DFT results

B3LYP-D4/C-PCM run on reaction of Si(NH2)2(OH)-NHSiH3 (SiN cluster model) with liquid water to break the Si-N bond, associative reaction in pure water with 3 more waters included explicitly (remark: this method missed its lab check; ωB97M-V's Si-N barriers are far below those from measured etch rates) finished: Gibbs energy rise at 25 °C (between the two points that set ωB97M-V's barrier) = 63.2 kJ/mol
B3LYP-D4/C-PCM run on aqueous cleavage of the Si-O bond of Si(OH)3-OCH3 (a cluster model of deposited SiO2) by HF, plus 3 explicit H2O, etchant conc. 1 M, proceeding associatively (remark: this method missed its lab check) finished: Gibbs energy rise at 25 °C (between the two points that set ωB97M-V's barrier) = 67.4 kJ/mol
B3LYP-D4/C-PCM run on acid hydrolysis of the Si–O bond in SiF3-OGe(OH)3 (a cluster model of SiGe oxide) with aqueous H3O⁺, plus 3 explicit H2O, etchant conc. 1 M, proceeding associatively (remark: this method missed its lab check; probably too high, as the hydronium must stay beside the bond) finished: Gibbs energy rise at 25 °C (between the two points that set ωB97M-V's barrier) = 50.5 kJ/mol
B3LYP-D4/C-PCM run on Si-C cleavage by HF2⁻(aq) in SiF3-CH(SiH3)2 (cluster model for SiC or SiCO), plus 3 explicit H2O, etchant conc. 1 M, proceeding associatively (remark: this method missed its lab check) finished: Gibbs energy rise at 25 °C (between the two points that set ωB97M-V's barrier) = 119.3 kJ/mol